DFT results

Compound & Case & Theory & Remark & Result \\
\hline
a-InGaZnO4 model prepared by cooling at 3 K/ps & O atom (bonded to 1 In, 1 Ga and 1 Zn at 1.79 to 2.15 Å), melt-quench model no. 5, without defects & LAK on r2SCAN geometries & such values missed their lab check; a learned potential made the glass & ¹⁷O quadrupolar coupling constant C_Q 5.06 MHz \\
gas-phase dissociative ionization e⁻ + BMe(NMe2) → B(NMe2) + CH3⁺ + 2 e⁻ & - & B2GP-PLYP-D3(BJ)//ωB97X-D3(BJ) & not checked against measurements & thermochemical threshold at 0 K 12.69 eV \\
aqueous cleavage of the Si-C bond of Si(OH)3-C2H5 (a cluster model of a low-k film, as made or after a plasma) by F⁻ & 3 additional explicit water molecules, 1 M etchant, associative mechanism & PBE0-D3(BJ)/SMD//B3LYP-D4 & this method missed its lab check; the change with temperature is unreliable & log10 of the reaction rate per bond in 1/s from the Eyring equation at 80 °C with 1 M etchant -13.7 \\
additional tin atom in the amorphous Ti37Al27C36 matrix & optimized from starting points in the largest free-volume pockets, avg. over sites & RPBE on r2SCAN geometries & the same calculation in r2SCAN missed its lab check; a learned potential made the glass; other atoms move most in some hops; some hops don't start from their lowest state; single hops understate the barrier to diffusion & minimum migration energy for one hop 1.15 eV; solution energy at the easiest hop's saddle against bulk Sn 2.52 eV \\
InP (space group F-43m) doped with 7.3×10²⁰ cm⁻³ Si occupying 3.7% of the P sublattice & periodically repeated neutral impurity, at the pure host's r2SCAN+rVV10 lattice constants, SOC not included & r²SCAN & not checked against measurements & doped-to-undoped band velocity ratio at the Fermi surface, corrected for supercell band folding 0.99; retained spectral weight (unfolded band, Fermi surface) 75 %; Si band character at E_F 9.4 %; projected weight of the undoped band on the atom to be replaced, at the Fermi surface 2.7 % \\
polar orthorhombic (Pca21) ZrO2 with Be on 9.38% of the cation sites and compensating vacancies on 4.69% of the O sites & stress-free, one quasi-random Zr29Be3O61 cell, single domain, axis 1 the long one and 3 along the polarization as counted from fluorite & GGA-PBEsol & not checked against measurements; a more distorted form of the stress-free polar phase is lower & e33 -0.05 C m⁻²; e31 -0.08 C m⁻²; e32 -0.40 C m⁻²; e15 0.09 C m⁻²; e24 0.61 C m⁻² \\
TiN(111)–orthorhombic Hf0.5Zr0.5O2–TiN(111) sandwich structure with its oxygen content raised by 5.6 atoms/nm² & Hf atom (bonded to 6 O at 2.07 to 2.45 Å and 1 C at 2.12 Å; bonded to the added C; 2.8 Å into the orthorhombic Hf0.5Zr0.5O2 from the electrode's outer plane that the polarization points towards) at interstitial C (1.4 Å outside the electrode's outer plane that the polarization points towards) in a stack & LAK ΔSCF on r2SCAN geometries & atoms' shifts narrowly missed their lab check; one small model of the interface; the oxide has a head-to-head domain wall; includes a wider rearrangement of the stack; a final state screened by an electron from the metal, up to 1 eV under the poorly screened one; the oxide's binding energies are probably too high & shift in Hf 4f core-electron binding energy (CEBE) on going from HfF4 gas (vacuum-level zero) to the solid (Fermi-level zero) -8.80 eV \\
electron-impact cracking of HfCl3(NiPr2) gas to HfCl3⁺ + NiPr2 + 2e⁻ & - & PBE0-D3(BJ)//ωB97X-D3(BJ) & not checked against measurements & thermochemical threshold at 0 K 11.96 eV \\
In-Ga-Zn oxide (amorphous, 2:1:1 metal atomic ratio) & O atom (bonded to 1 In and 2 Zn; 3.00 Å from the defect) at interstitial H (charge -1; as a hydroxyl; nearest metals Ga at 2.3 Å, Ga at 2.4 Å, Zn at 2.6 Å, Zn at 2.6 Å and Zn at 2.6 Å) & r²SCAN & not checked against measurements; a learned potential made the glass; it may ionize in a larger cell; metals trap two of the electrons, and in HSE06 such forms are almost never as stable as charge +1; without the cell's charged background, about 0.2 eV higher per unit of positive charge; with the core hole its sign may differ & initial-state contribution to the O 1s binding energy shift from the average over O atoms in the defect-free film -0.54 eV; O 1s binding energy shift without final-state effects, relative to the same atom in the absence of the defect 0.26 eV \\
free pair of neutral argon and cobalt atoms & ΔE = E_pair − ΣE_atom, lowest electronic state identified & scalar-relativistic Hartree-Fock & not checked against measurements & interatomic potential energy U(r) at r = 0.5 Å 939.4 eV; interatomic potential energy U(r) at r = 0.6 Å 529.1 eV; interatomic potential energy U(r) at r = 0.7 Å 291.2 eV; interatomic potential energy U(r) at r = 0.8 Å 169.9 eV; interatomic potential energy U(r) at r = 0.9 Å 106.8 eV; interatomic potential energy U(r) at r = 1 Å 71.79 eV \\
clean (111) surface of copper & reaction RuO4 → RuO3* + O* at a full inhibitor layer of butylamine (bound by BuNH2 → C4H10N* + ½ H2; 6.1 per nm²), 1.48 nm² periodic slab model & rev-vdW-DF2//r2SCAN+rVV10 & not checked against measurements; from a constrained structure, not a true saddle; the top may be a constrained point on the way into the layer & ΔE‡ relative to the separated reactants 1.04 eV; transition-state energy difference between the inhibited and uninhibited surfaces (inhibited − uninhibited, each at its best site) 2.83 eV \\
(010)-oriented 180° domain boundary in polar orthorhombic ZrO2, space group Pca2_1 & with the tetragonal pattern reversed and the polar layers in register, which is locally Pbca & r2SCAN+rVV10 & not checked against measurements & domain wall energy -22.6 mJ/m²; collective domain-wall motion barrier (one step, O crossing the cation plane) 184.1 mJ/m²; polarization change across the domain wall, with oxygen crossing the cation plane 132.8 μC/cm²; domain-wall expansion (wall-normal) -4 pm \\